When BaTa3Se6 (space group P63/mcm) is calculated with r²SCAN+rVV10, the number of electrons in occupied 5p states per Ba atom is 6.0, the occupied Ba 5p band center relative to the Fermi level is -13.91 eV, the number of electrons in occupied 5d states per Ta atom is 4.0, the occupied Ta 5d band center relative to the Fermi level is -2.76 eV, the number of electrons in occupied 4p states per Se atom is 4.6 and the occupied Se 4p band center relative to the Fermi level is -3.57 eV.

When MgIn6Sn2 (space group P-3m1, trigonal) is calculated with r2SCAN, the number of electrons in occupied 5s states per In atom is 1.4, the occupied In 5s band center relative to the Fermi level is -4.53 eV, the number of electrons in occupied 5p states per In atom is 1.8, the occupied In 5p band center relative to the Fermi level is -3.58 eV, the number of electrons in occupied 5s states per Sn atom is 1.5 and the occupied Sn 5s band center relative to the Fermi level is -6.88 eV.

When La3Y2Sc (space group Cmmm, orthorhombic) is calculated with r2SCAN, the number of electrons in occupied 3d states per Sc atom is 1.6 and the occupied Sc 3d band center relative to the Fermi level is -0.84 eV.

We ran r²SCAN+U on Mg2Ni2RhO6 (space group C2/m, monoclinic) and found that its number of electrons in occupied 3d states per Ni atom is 8.2, its occupied Ni 3d band center relative to the Fermi level is -3.25 eV, its number of electrons in occupied 4d states per Rh atom is 7.1, its occupied Rh 4d band center relative to the Fermi level is -3.05 eV, its number of electrons in occupied 2p states per O atom is 5.2 and its occupied O 2p band center relative to the Fermi level is -3.72 eV.

When Ba2Pt4CuSn3 (space group P-4m2, tetragonal) is calculated with r2SCAN, the number of electrons in occupied 5s states per Sn atom is 1.6, the occupied Sn 5s band center relative to the Fermi level is -7.63 eV, the number of electrons in occupied 5p states per Sn atom is 2.9 and the occupied Sn 5p band center relative to the Fermi level is -3.22 eV.

We ran r2SCAN on L12 Pt3Sn (space group Pm-3m) and found that its number of electrons in occupied 5d states per Pt atom is 9.1, its occupied Pt 5d band center relative to the Fermi level is -3.51 eV, its number of electrons in occupied 5s states per Sn atom is 1.4, its occupied Sn 5s band center relative to the Fermi level is -8.35 eV, its number of electrons in occupied 5p states per Sn atom is 2.5 and its occupied Sn 5p band center relative to the Fermi level is -5.53 eV.

We ran r2SCAN on LaCu4Al2 (space group I4/mmm, tetragonal) and found that its number of electrons in occupied 3p states per Al atom is 2.6 and its occupied Al 3p band center relative to the Fermi level is -3.49 eV.

We ran r²SCAN+U on Sr3MnSb2O9 (space group P-3m1, trigonal) and found that its number of electrons in occupied 3d states per Mn atom is 5.2, its occupied Mn 3d band center relative to the Fermi level is -2.65 eV, its number of electrons in occupied 5s states per Sb atom is 0.6, its occupied Sb 5s band center relative to the Fermi level is -9.98 eV, its number of electrons in occupied 5p states per Sb atom is 1.1 and its occupied Sb 5p band center relative to the Fermi level is -6.71 eV.

When TlAc(SeO4)2 (space group C2/m, monoclinic) is calculated with r2SCAN, the number of electrons in occupied 5f states per Ac atom is 0.4, the Ac 5f-band center vs. VBM (occupied states) is -2.49 eV, the number of electrons in occupied 4p states per Se atom is 1.4, the Se 4p-band center vs. VBM (occupied states) is -5.23 eV, the number of electrons in occupied 2p states per O atom is 4.8 and the O 2p-band center vs. VBM (occupied states) is -2.12 eV.

When Cs3RbNa2As2 (space group P3m1) is calculated with r²SCAN+rVV10, the number of electrons in occupied 4p states per As atom is 4.7 and the As 4p-band center vs. VBM (occupied states) is -0.38 eV.

We ran r2SCAN on LaMg2Pt4Al (space group R-3m, rhombohedral) and found that its number of electrons in occupied 5d states per La atom is 2.1, its occupied La 5d band center relative to the Fermi level is -2.17 eV, its number of electrons in occupied 4f states per La atom is 0.2, its occupied La 4f band center relative to the Fermi level is -1.73 eV, its number of electrons in occupied 5d states per Pt atom is 9.2 and its occupied Pt 5d band center relative to the Fermi level is -3.24 eV.

When X2-Sc2SiO5 is calculated with r2SCAN, the number of electrons in occupied 3d states per Sc atom is 1.1, the Sc 3d-band center vs. VBM (occupied states) is -2.35 eV, the number of electrons in occupied 3p states per Si atom is 0.9, the Si 3p-band center vs. VBM (occupied states) is -3.81 eV, the number of electrons in occupied 2p states per O atom is 5.1 and the O 2p-band center vs. VBM (occupied states) is -2.04 eV.

We ran r2SCAN on Sc3Zn2Ga (space group P4/mmm, tetragonal) and found that its number of electrons in occupied 4p states per Ga atom is 2.6 and its occupied Ga 4p band center relative to the Fermi level is -2.45 eV.

When MgSn2Te3 (space group Fddd, orthorhombic) is calculated with r²SCAN+rVV10, the number of electrons in occupied 5s states per Sn atom is 1.9, the Sn 5s-band center vs. VBM (occupied states) is -6.23 eV, the number of electrons in occupied 5p states per Sn atom is 1.9, the number of electrons in occupied 5s states per Te atom is 1.8, the Te 5s-band center vs. VBM (occupied states) is -11.46 eV and the number of electrons in occupied 5p states per Te atom is 4.6.

When V2FeIr9 (space group P4/mmm, tetragonal) is calculated with r2SCAN, the number of electrons in occupied 3d states per V atom is 3.8, the occupied V 3d band center relative to the Fermi level is -2.62 eV, the number of electrons in occupied 3d states per Fe atom is 6.4, the occupied Fe 3d band center relative to the Fermi level is -3.66 eV, the number of electrons in occupied 5d states per Ir atom is 7.9 and the occupied Ir 5d band center relative to the Fermi level is -3.62 eV.

We ran r2SCAN on HfZrFeSi2 (space group C2/m, monoclinic) and found that its number of electrons in occupied 5d states per Hf atom is 3.2, its occupied Hf 5d band center relative to the Fermi level is -2.76 eV, its number of electrons in occupied 4d states per Zr atom is 3.2, its occupied Zr 4d band center relative to the Fermi level is -2.01 eV, its number of electrons in occupied 3d states per Fe atom is 6.9 and its occupied Fe 3d band center relative to the Fermi level is -2.18 eV.